| Compound | System | Functional | Remark | Adsorption energy (negative if bound) [eV] |
|---|---|---|---|---|
| ReO3Me adsorbed on α-cristobalite SiO2(101) with 4.9 single silanols per nm² | coverage 0.61 × 10¹⁴ cm⁻², molecular state | r2SCAN+rVV10 | this method missed its lab check | -0.70 |
| phenol adsorbed on Si(100)-(2×1), with one Cl on each dimer atom | coverage 0.85 × 10¹⁴ cm⁻², molecular state | RPBE-D3//r2SCAN+rVV10 | not checked against measurements | -0.32 |